{"formula": "zirconium(IV) carbide", "sg": "Fm-3m", "case": "Mo impurity, rich limits set by the pure elements or spontaneous vacancies, ignoring other compounds", "xc": "PBEsol on r²SCAN geometries", "remark": "the same calculation in r2SCAN missed its lab check; this route is in doubt", "equilibrium activation energy of diffusion by Zr vacancies, from its most stable site (Zr-rich) [eV]": 12.41, "equilibrium activation energy of diffusion by Zr vacancies, from its most stable site (C-rich) [eV]": 11.44}